DFT results

| Compound | Symmetry | System | Method | Result |
|---|---|---|---|---|
| Na4TaN3 | Ibca | - | DFT-r2SCAN | atomization energy per atom with SOC 3.90 eV atom⁻¹ |
| NaNi(SO4)F·2H2O | P2_1/m | - | r²SCAN+U | number of 3d electrons per nickel atom in filled states 8.2; Ni 3d-band center vs. VBM (occupied states) -1.88 eV; number of 1s electrons per hydrogen atom in filled states 0.4; H 1s-band center vs. VBM (occupied states) -7.40 eV; number of 3p electrons per sulfur atom in filled states 1.2; S 3p-band center vs. VBM (occupied states) -6.06 eV |
| Ca4MgZn2 | R-3m | - | DFT-r2SCAN | color coordinate L* 77; CIELAB a* 4; yellowness (b*) 2; chroma (C*ab) 5 |
| V5Ru6Zn | Immm | 99Ru Mössbauer spectroscopy | DFT-r2SCAN | average Mössbauer isomer shift (IS) referenced to ruthenium metal -0.01 mm/s |
| Li6Fe2O7 | P-1 | - | r²SCAN+U | ΔE_hull 0.0 meV/atom; crystal density 3.25 g/cm3 |
| C12H18Fe3N4O18 | P-1 | - | r²SCAN+U+rVV10 | mean atomic volume 9.1 Å³ per atom |
| ordered Hg0.2Cd0.8Te | R3m | - | r²SCAN shifted to the HSE06 gap + SOC | calculated onset energy in excess of the band gap Eg 0.00 eV; optical absorption edge at 10 μm⁻¹ (direct transitions only) 2.45 eV; direct-transition absorption coefficient α(589 nm) 8.2 per μm; ideal solar cell efficiency η (thickness L = 0.5 μm, direct absorption) 23.7 % |
| CaZr4N6 | Cmcm | - | DFT-HSE06 | calculated band gap 1.52 eV |
| CoPt | Cmcm | - | DFT-r2SCAN | number of 3d electrons per cobalt atom in filled states 7.6; occupied Co 3d band center relative to the Fermi level -3.08 eV; number of 5d electrons per platinum atom in filled states 9.0; occupied Pt 5d band center relative to the Fermi level -3.84 eV |
| Y3Co4B4N3 | I4/mmm | - | DFT-r2SCAN | imaginary part of the interband dielectric function at 0.5 eV 22; imaginary part of the interband dielectric function at 0.75 eV 22; imaginary part of the interband dielectric function at 1 eV 29; imaginary part of the interband dielectric function at 1.25 eV 31; imaginary part of the interband dielectric function at 1.5 eV 22; imaginary part of the interband dielectric function at 2 eV 14 |
| CaAuZnAl2 | I4mm | - | DFT-r2SCAN | modulus of rigidity 36.1 GPa; modulus of elasticity 93.8 GPa; Poisson coefficient 0.30; crystal density 6.04 g/cm3; bulk modulus (K) 77.0 GPa; elastic anisotropy (universal index) 0.24 |
| C12H12Br4N2O4 | C2/c | - | r²SCAN+rVV10 | number of 2p electrons per nitrogen atom in filled states 3.4; N 2p-band center vs. VBM (occupied states) -4.83 eV; number of 4p electrons per bromine atom in filled states 5.0; Br 4p-band center vs. VBM (occupied states) -2.29 eV |
| Ti2TaPb | P4/mmm | - | DFT-r2SCAN | imaginary part of the interband dielectric function at 0.5 eV 26; imaginary part of the interband dielectric function at 0.75 eV 29; imaginary part of the interband dielectric function at 1 eV 32; imaginary part of the interband dielectric function at 1.25 eV 31; imaginary part of the interband dielectric function at 1.5 eV 28; imaginary part of the interband dielectric function at 2 eV 19 |
| YRuSi2 | P2_1/m | - | DFT-r2SCAN | unscreened Drude plasma energy 3.79 eV; lowest bare plasma energy over all polarisations 2.88 eV; lowest plasmon energy ħω_pl 17.96 eV; opaque-surface solar absorptance α_sol 52 %; visible transmittance T_vis at a film thickness of 10 nm 32 %; hyperbolic window width 0.00 eV |
| TiTa5Nb2 | I4/mmm | - | DFT-r2SCAN | color coordinate L* 71; CIELAB a* 10; yellowness (b*) -3; chroma (C*ab) 10 |
| Ba6Au5Ge | Cmmm | - | DFT-r2SCAN | bare plasma frequency ωpl 2.54 eV; rms Fermi velocity ⟨v_F²⟩^(1/2) 3.15 ×10⁵ m/s; ρ0λ product 26.1 ×10⁻¹⁶ Ω m²; smallest principal plasma frequency 2.13 eV; highest plasma frequency ωp in any direction 2.79 eV; resistivity × MFP along the best axis 21.8 ×10⁻¹⁶ Ω m² |